First-principles data

zinc-blende GaAs [F-43m], interstitial Ta, charge +1, spin 1, about C3v symmetry, nucleus: Ta with 4 Ga at 2.52 to 2.70 Å and 6 As at 2.83 to 2.89 Å, part of the defect and with the most spin by DD-PBE0 on HSE06 geometries (remark: transition-metal guests' couplings missed their lab check; the orbital term is left out, and may be large; the isotropic part lacks core polarization) => dipolar hyperfine coupling constant of ¹⁸¹Ta (T in A∥ = a_iso + 2T) -18.0 MHz
monoclinic ZrO2 [P21/c], Ta-La pair (Ta_{Zr}–La_{Zr}), charge +1, spin 1/2, about C1 symmetry, nucleus: Ta with 7 O at 1.90 to 2.33 Å, part of the defect, 2.12 Å from the atom with the most spin by r²SCAN on HSE06 geometries (remark: transition-metal guests' couplings missed their lab check; a lower, rearranged state exists; the isotropic part lacks core polarization; in a test radical the isotropic part was over 25% off the all-electron value) => dipolar hyperfine coupling constant of ¹⁸¹Ta (T in A∥ = a_iso + 2T) 2.63 MHz
ordered Hf0.5Zr0.5O2 [Pc], H-Ta pair (H_{i}–Ta_{Hf}), polar orthorhombic phase, Hf and Zr in alternate (001) planes, charge +1, spin 1/2, about C1 symmetry, nucleus: Ta with 7 O at 2.01 to 2.31 Å, part of the defect and with the most spin by r²SCAN on HSE06 geometries (remark: transition-metal guests' couplings missed their lab check; this charge is never the stable one; the orbital term is left out, and may be large; the isotropic part lacks core polarization; in a test radical the isotropic part was over 25% off the all-electron value) => dipolar hyperfine coupling constant of ¹⁸¹Ta (T in A∥ = a_iso + 2T) -58.1 MHz